DFT results

With r²SCAN+rVV10, we obtain for the (010) surface of Hg2ZnTe3 (space group Imm2) (13.8 Å film) an electron affinity of 4.29 eV. With DFT-PBEsol, we obtain for orthorhombic ordered Zr0.5Ti0.5Ge (space group No. 38) (remark: doubtful: it includes the strain energy of another functional's geometry) a formation energy of -0.59 eV/atom. With DFT-PBE, we obtain for the (010) surface plane of orthorhombic YTaSi2 (space group No. 26) (10.6 Å film) (remark: doubtful: it includes the strain energy of another functional's geometry) a surface energy of 1.50 J/m2. Calculations on a two-dimensional (2D) nanosheet of monoclinic VSnS4 (space group No. 10) (1 layer) with DFT (LDA) (remark: doubtful: the cell's symmetry or starting geometry may have kept it from a lower structure) yield a density of states within about 0.2 eV of the Fermi level of 0.469 states/eV per atom and a spin polarisation near the Fermi level of 42.29 %. Calculations on the (001) surface plane of monoclinic FeNiSi2 (space group No. 4) (13.4 Å film) with PET-OMAD-S (machine-learned potential) yield a surface energy of 2.88 J/m2. Calculations on monoclinic LiSbSe2 (space group No. 11) with PET-OMat-S (machine-learned potential) (remark: doubtful) yield a volume of 24.2 Å³/atom. With DFT (LDA), we obtain for the (001) surface plane of monoclinic Co3Ni2Si10 (space group No. 12) (8.0 Å film) a work function of 5.22 eV. With PET-OMat-S+D3(BJ) (machine-learned potential), we obtain for triclinic MgZnBr3Cl (space group No. 2) a shear modulus (Hill average) of 11.67 GPa, a Young's modulus (Hill average) of 29.99 GPa, a highest zone-centre vibration of the computed cell of 292.3 cm⁻¹, an energy of mixing from MgZnCl4 and MgZnBr4 in the C2/m structure of 9.589 meV/atom and a Poisson's ratio (Hill average) of 0.285. Calculations on monoclinic InGaAl2Se6 (space group No. 6) with r²SCAN+D3(BJ) (remark: doubtful: it includes the strain energy of another functional's geometry) yield a formation energy of -0.79 eV/atom. Calculations on Si at the Al position (12-fold site) in monoclinic Pt3Zn3Al2 (space group No. 6) (1 in 8) with PET-OMAD-S (machine-learned potential) yield a substitution energy of 0.85 eV. With DFT-PBEsol, we obtain for the (001) surface plane of tetragonal ordered In0.5Ga0.5Bi (space group No. 115) (4.8 Å film) a mean distance to the nearest neighbour of 2.999 Å, a distance between the film's outermost nuclei of 3.617 Å and a shortest distance between two atoms of 2.999 Å. With DFT-r2SCAN, we obtain for MoAl5 (space group P6322) a density of states within about 0.4 eV of the Fermi level of 0.183 states/eV per atom.